DFT results

rSCAN gives HfWGe2Si2 (C2) (remark: doubtful: it includes the strain energy of another functional's geometry) a formation energy of -0.2 eV/atom.